{"compound": "a-HfO2 functionalized with OH at 6.7 groups/nm²", "system": "N atom (bonded to 2 C and Hf) of intact adsorbed HfCp(NMe2)3, coverage 0.84 per nm²", "method": "PBEsol ΔSCF on r2SCAN+rVV10 geometries", "remark": "not checked against measurements; one small patch, and a learned potential made the glass; at best metastable, as a reacted form is lower; a bond of the surface opens", "core-level N 1s binding-energy shift (relative to N bonded to 2 C and Hf in gaseous HfCp(NMe2)3) [eV]": -0.78}
{"compound": "β-Si3N4 (0001) with surface densities of 6.0 nm⁻² for NH2 and 6.0 nm⁻² for NH", "system": "N atom (in BClH2N; bonded to 2 H and B; donating an H bond to N) of the adsorbed product of the step N-BCl2* + NH3 → N-BCl(NH2)* + HCl (earlier: BCl3 binds at N-H and loses Cl as HCl), coverage 0.67 per nm²", "method": "PBEsol ΔSCF on r2SCAN+rVV10 geometries", "remark": "not checked against measurements; the product may have lower forms", "core-level N 1s binding-energy shift (relative to N bonded to 3 H in gaseous NH3) [eV]": -3.02}
{"compound": "wurtzite GaN", "space_group": "P63mc, No. 186", "system": "arsenic replacing gallium, charge 0, atom: N with 4 Ga at 1.87 to 2.21 Å, 2.7 Å from the defect", "method": "HSE06 ΔSCF on r2SCAN geometries", "remark": "such values missed their lab check", "core-level N 1s binding-energy shift (relative to the perfect crystal) [eV]": -1.51}
{"compound": "Si3N4-on-silicon system with (001) substrate orientation", "system": "N atom (bonded to 2 Si at 1.63 to 1.65 Å with an angle of 127°; 0.0 Å from the defect's centre; 0.3 Å into the amorphous Si3N4 from the interface) at an N dangling bond (backed by two Si) (charge -1; 0.3 Å into the amorphous Si3N4 from the interface) in a stack", "method": "r2SCAN ΔSCF on HSE06 geometries", "remark": "atoms' shifts narrowly missed their lab check; one small model of the interface", "core-level N 1s binding-energy shift (relative to the mean line inside the amorphous Si3N4 without the defect) [eV]": -2.57}
{"compound": "Ru(0001), with a quarter layer of O in hcp hollows (2×2)", "system": "N atom (in N2; bonded to N, and to Ru of the surface) of reacted N2O (split into N2 (on Ru) and O (on Ru)), coverage 0.99 per nm²", "method": "RPBE ΔSCF on r2SCAN+rVV10 geometries", "remark": "not checked against measurements; other products may be lower", "core-level N 1s binding-energy shift (relative to N bonded to N and O in gaseous N2O, after adding the adsorbate-free surface's work function) [eV]": -7.06}
{"compound": "a-SiO2 functionalized with OH at 4.1 groups/nm²", "system": "N atom (in a molecule with no bond to the surface; bonded to 2 C and Si; accepting an H bond from O; one of 2 alike) of intact adsorbed SiMe2(NMe2)2, coverage 0.69 per nm²", "method": "HSE06 ΔSCF on r2SCAN+rVV10 geometries", "remark": "not checked against measurements; one small patch, and a learned potential made the glass; the surface is metastable, as it has a lower form", "core-level N 1s binding-energy shift (relative to N bonded to 2 C and Si in gaseous SiMe2(NMe2)2) [eV]": 1.04}
{"compound": "Si3N4/Al0.25Ga0.75N stack with interfaces on the polar Al0.25Ga0.75N faces", "system": "N atom (bonded to 2 Si at 1.73 Å and 1 Ga at 1.91 Å; 3.7 Å from the defect's centre; 1.2 Å into the amorphous Si3N4 from the interface at the metal face (0001) of Al0.25Ga0.75N) at interstitial H (charge -1; 0.9 Å into the amorphous Si3N4 from the interface at the metal face (0001) of Al0.25Ga0.75N) in a stack", "method": "HSE06 ΔSCF", "remark": "atoms' shifts narrowly missed their lab check; one small model of the interface; a bond of the stack has broken", "core-level N 1s binding-energy shift (relative to the same atom without the defect) [eV]": -0.19}
{"compound": "wurtzite AlN", "system": "oxygen interstitial, charge -2, atom: N with 4 Al at 1.82 to 1.96 Å, 2.4 Å from the defect", "method": "r2SCAN ΔSCF", "remark": "such values missed their lab check", "core-level N 1s binding-energy shift (relative to the perfect crystal) [eV]": -1.71, "initial-state part of the N 1s shift (relative to the perfect crystal) [eV]": -1.69, "final-state (screening) part of the N 1s shift (relative to the perfect crystal) [eV]": -0.02}
{"compound": "clean amorphous InGaZnO4 surface", "system": "N atom (bonded to 3 H, and to Zn of the surface; donating an H bond to O) of intact adsorbed NH3, coverage 0.86 per nm²", "method": "r2SCAN ΔSCF on r2SCAN+rVV10 geometries", "remark": "not checked against measurements; one small patch, and a learned potential made the glass", "core-level N 1s binding-energy shift (relative to N bonded to 3 H in gaseous NH3) [eV]": 1.13, "initial-state part of the N 1s shift (relative to N bonded to 3 H in gaseous NH3) [eV]": 3.08, "final-state (screening) part of the N 1s shift (relative to N bonded to 3 H in gaseous NH3) [eV]": -1.95}
{"compound": "amorphous Al2O3 with 7.2 OH per nm²", "system": "N atom (bonded to 2 C and Al, and to Al of the surface) of intact adsorbed Al(NMe2)3, coverage 0.90 per nm²", "method": "PBEsol ΔSCF on r2SCAN+rVV10 geometries", "remark": "not checked against measurements; one small patch, and a learned potential made the glass; the surface is metastable, as it has a lower form; at best metastable, as a reacted form is lower; a bond of the surface opens", "core-level N 1s binding-energy shift (relative to N bonded to 2 C and Al in gaseous Al(NMe2)3) [eV]": 0.35}
{"compound": "uncovered (111) face of CoSi2 with a terminal silicon–cobalt–silicon trilayer", "system": "N atom (in H7NSi3; bonded to 3 Si, and to Si of the surface) of reacted trisilylamine (split into H7NSi3 (on Co and Si), H (on Co) and H (on Co and Si)), coverage 0.91 per nm²", "method": "RPBE ΔSCF on r2SCAN+rVV10 geometries", "remark": "not checked against measurements; other products may be lower", "core-level N 1s binding-energy shift (relative to N bonded to 3 Si in gaseous SiH3(NSi2H6), after adding the adsorbate-free surface's work function) [eV]": -0.75}
{"compound": "hydroxylated (001) surface of anatase TiO2 with 4.7 terminal OH groups per nm²", "system": "N atom (bonded to 2 C and Si, and to Ti of the surface) of intact adsorbed SiMe3(NMe2), coverage 0.78 per nm²", "method": "PBEsol ΔSCF on r2SCAN+rVV10 geometries", "remark": "not checked against measurements; the real surface's full reconstruction is left out; at best metastable, as a reacted form is lower", "core-level N 1s binding-energy shift (relative to N bonded to 2 C and Si in gaseous SiMe3(NMe2)) [eV]": 0.32}
{"compound": "sinoite (Si2N2O)", "system": "pair made of fluorine replacing oxygen and a missing oxygen atom, charge +1, atom: N with 3 Si at 1.68 to 1.75 Å, 2.7 Å from the defect", "method": "HSE06 ΔSCF on r2SCAN geometries", "remark": "such values missed their lab check", "core-level N 1s binding-energy shift (relative to the perfect crystal) [eV]": 1.01}
{"compound": "bixbyite In2O3", "space_group": "Ia-3, No. 206", "system": "pair made of nitrogen replacing oxygen and a missing oxygen atom, charge +1, atom: N with 4 In at 2.10 to 2.23 Å, part of the defect", "method": "PBEsol ΔSCF on r2SCAN geometries", "remark": "such values missed their lab check", "core-level N 1s binding-energy shift (relative to N on O's site at charge -1) [eV]": 1.25}
{"compound": "Ir(111) surface with a 1/4 ML (2×2) oxygen overlayer in fcc hollow sites", "system": "N atom (bonded to 2 N, and to Ir of the surface) of intact adsorbed benzotriazole, coverage 0.98 per nm²", "method": "PBEsol ΔSCF on r2SCAN+rVV10 geometries", "remark": "not checked against measurements", "core-level N 1s binding-energy shift (relative to N bonded to 2 N in gaseous benzotriazole, after adding the adsorbate-free surface's work function) [eV]": 0.36}
{"compound": "2H-WSe2", "system": "pair made of nitrogen replacing selenium and a missing selenium atom, 2H polytype, at the measured lattice, charge +1, atom: N with 3 W at 1.95 Å, part of the defect", "method": "HSE06 ΔSCF on r2SCAN geometries", "remark": "such values missed their lab check", "core-level N 1s binding-energy shift (relative to N on Se's site at charge -1) [eV]": 2.37}